Formula, Symmetry, System, Method, Work function [eV]
Pt₂ZnAl(102) slab, "P4/mmm, No. 123", terminated by Pt₂ZnAl over Pt₂ZnAl, r²SCAN, 4.95
Th2FeB10, Pbam, "(100) surface, ending in half a plane of B over B and ThB2", r²SCAN, 3.74
BaMg₂Pt(001) slab, "Cmcm, No. 63", terminated by Mg over BaPt, r²SCAN, 3.17
VB₃(001) slab, "C2/m, No. 12", terminated by B over B, r²SCAN, 5.47
BaPtP(111) slab, "P2₁3, No. 198", terminated by P over 3 Pt, r²SCAN, 3.57
hP16-WB₃(0001) slab, -, terminated by half a layer of W over 3 B, r²SCAN, 4.75
Ba₂CaPt₇B₂(0001) slab, "R-3m, No. 166", terminated by Pt over Ba, r²SCAN, 2.89
La2Ga2Te, R-3m, "(0001) surface, ending in half a plane of Te over La", r²SCAN+rVV10, 4.64
Ca₂Ir₂Ge(001) slab, "C2/c, No. 15", terminated by Ca over Ir, r²SCAN, 2.51
Nb₂C(111) slab, "Pbcn, No. 60", "terminated by Nb over Nb, Nb and 2 C", r²SCAN, 3.46
Zr5BN4, I4/m, "(310) surface, ending in Zr5BN4 over Zr5BN4", r²SCAN, 2.66
L12 NiPt₃(100) slab, "Pm-3m, No. 221", terminated by 2 Pt over NiPt, r²SCAN, 5.61
Bi₄Sb₃Te(001) slab, "Pm, No. 6", terminated by SbTe over Bi, r²SCAN+rVV10, 4.89
cubic perovskite CsYbF₃(110) slab, -, terminated by CsYbF over 2 F, r²SCAN, 1.85
BaPd₅(0001) slab, "P6/mmm, No. 191", terminated by half a layer of BaPd₂ over 3 Pd, r²SCAN, 3.31
AlTa7N8, Fm-3m, "(311) surface, ending in 2 N (out of 3 N) over AlTa (out of AlTa3) and 3 N", r²SCAN, 4.05